{"compound": "rhombohedral ZnInGaO₄", "space_group": "No. 160", "system": "Pb dopant on a Zn site, modeled as ordered, q = +2 defects at 1E20/cm³, no phonon scattering by electrons or holes", "method": "HSE06 (partly with r²SCAN force constants) + T-matrix and Boltzmann transport", "remark": "the same calculation in r2SCAN missed its lab check on dopants that give free carriers; the defect's scattering is probably a little low; the real, disordered material conducts heat much less well", "average rate of phonon scattering by defects at 0.5 THz from bond-stiffness changes alone [ns⁻¹]": 0.017, "average rate of phonon scattering by defects at 1 THz from bond-stiffness changes alone [ns⁻¹]": 0.27, "average rate of phonon scattering by defects at 1.5 THz from bond-stiffness changes alone [ns⁻¹]": 1.9, "average rate of phonon scattering by defects at 2 THz from bond-stiffness changes alone [ns⁻¹]": 7.0, "average rate of phonon scattering by defects at 3 THz from bond-stiffness changes alone [ns⁻¹]": 50, "average rate of phonon scattering by defects at 4 THz from bond-stiffness changes alone [ns⁻¹]": 32}